Calculated properties

compound, space group, case, method, remark, average electron effective mass [m_e], experiment
NaNGeO, "R3m, #160", -, SCAN, -, 0.34, -
β-cristobalite silicon(IV) oxide, "I-42d, #122", "+2% biaxial strain in (001), no Poisson relaxation", rSCAN, -, 0.56, "SiO2 (amorphous): electron mass 0.5 m_e (film, tunnelling effective mass, thermally grown thin oxide, Fowler-Nordheim tunnelling)"
cadmium(II) telluride, -, "-1.5% biaxial strain in (110), no Poisson relaxation", PBEsol+D3, -, 0.06, unstrained CdTe (F-43m): electron mass 0.11 m_e (density-of-states)
Li4HI3, Pm-3m, -, GGA-PBEsol, -, 0.50, -
barium magnesium sulfide Ba₃MgS₄, "Pm-3m, #221", -, GGA-PBEsol, -, 0.18, -
hexagonal trisodium antimonide, "P6₃/mmc, #194", under biaxial strain of +2% in the (0001) plane, LDA, -, 0.06, -
β-carborundum, -, sheared by +5.4% between the [001] and [110] axes, r²SCAN, -, 0.29, "unstrained SiC (3C, F-43m): electron mass 0.32 m_e (conductivity)"
rutile tin(IV) oxide, "P4₂/mnm, #136", under biaxial strain of +3% in the (001) plane, mBJ, -, 0.29, unstrained SnO2 (P42/mnm): electron mass 0.3 m_e (density-of-states)
scheelite-type strontium molybdate(VI), "I4₁/a, #88", -, GGA-PBEsol, -, 2.34, -
ScInN2, R3m, at 5 GPa, GGA-PBEsol, -, 0.21, -
rock-salt strontium monosulfide, "Fm-3m, #225", under biaxial strain of -0.75% in the (001) plane, GGA-PBEsol, doubtful, 0.40, -
BNO₄, "I-4, #82", -, r²SCAN, doubtful, 2.12, -
scandium aluminum nitride ScAlN₂, "P-4m2, #115", -, GGA-PBE, -, 0.63, -
yttrium scandium gallium nitride YScGaN₃, "P3m1, #156", under biaxial strain of -0.75% in the (0001) plane, rVV10, -, 0.37, -
cristobalite-type boron orthophosphate, "I-4, #82", under biaxial strain of +3% in the (100) plane, GGA-PBEsol, -, 0.58, -
trilithium antimonide, "Fm-3m, #225", under biaxial strain of -1.6% in the (001) plane, r²SCAN, -, 0.37, -
yttrium scandium aluminum nitride YScAl₂N₄, "R-3m, #166", -, GGA-PBEsol, -, 0.32, -
lanthanum niobium sulfide LaNbS₄, "C2/c, #15", -, GGA-PBEsol, -, 0.38, -
KZnP, P-6m2, on the lattice of KZnAs, WC, -, 0.08, -
zinc-blende ZnS, F-43m, +2.4% biaxial strain in the (001) plane, GGA-PBE, -, 0.18, "unstrained ZnS (cubic, F-43m): electron mass 0.34 m_e"
cubic BAs, F-43m, -2.4% biaxial strain in the (111) plane, WC, -, 0.31, -
magnesium germanium nitride, "R-3m, #166", under biaxial strain of -1.5% in the (0001) plane, PW91, -, 0.40, -
defect chalcopyrite mercury gallium sulfide, -, -, LDA, -, 0.18, -
T2-MgAl₂C₂, "P-3m1, #164", -1% strain applied along the [11-20] axis, mBJ, doubtful, 0.39, -
rock-salt MgS, Fm-3m, +2% biaxial strain in the (001) plane, RPBE, -, 0.36, -
boron nitride, "F-43m, #216", under biaxial strain of +2% in the (110) plane, GGA-PBEsol, -, 0.38, -
rock-salt AgCl, Fm-3m, at 6 GPa, r²SCAN, -, 0.28, "AgCl (Fm-3m) at ambient pressure: electron mass 0.431 m_e (polaron mass, cyclotron resonance)"
InAlN2, P3m1, -, PW91, -, 0.15, -
Al₃Sb₂As, "I-4m2, #119", -, GGA-PBEsol, -, 0.13, -
tripotassium antimonide, "P6₃/mmc, #194", -, GGA-PBEsol, -, 0.11, -
MgGeO₂, "R-3m, #166", -, GGA-PBE, -, 0.51, -
Al2GaP2As, I-4m2, -, r²SCAN, doubtful, 0.34, -